First-principles data

crystal & space group & case & method & lowest zone-center optical phonon frequency (negative if imaginary) [cm-1] \\
\hline
InGaSSe & R3m & - & r2SCAN+D3(BJ) & 20.10 \\
Pd3Zn intermetallic & Pm-3m & (001) biaxial strain, ε = +0.75% & PET-OMAD-S (machine-learned potential) & 133.1 \\
rhenium nickel palladium selenide ReNiPdSe6 & P312 & fixed MnNiPdSe6 cell & rVV10 & -60.12 \\
Zn6Te5S & Cm & - & HSE06+D3(BJ) & 41.39 \\